DFT results

## NO* → N* + O* on hexagonal MoSi$_{2}$(10-11) (Si-terminated)
optB88-vdW//rev-vdW-DF2 results
remark: the same calculation in rev-vdW-DF2 missed its lab check
activation barrier from the adsorbed reactant: 0.06 eV